We ran r2SCAN+D3(BJ) on TiSe2S (P21/m) and found that its energy relative to the composition-weighted average of TiS3 and TiSe3 in their P21/m forms is 7.628 meV/atom.